aqueous-phase deprotonation step [Pb(C2O4)(H2O)2] → [Pb(C2O4)(OH)(H2O)]⁻ + H⁺, ligand, in any protonation state: oxalate; r2SCAN-D4/SMD//B3LYP-D4 with no outer waters and a literature proton hydration energy (remark: the same calculation in ωB97M-V/SMD missed its lab check; the method's mean absolute error on like measurements is 4.0 log units); pKa at 25 °C 10.0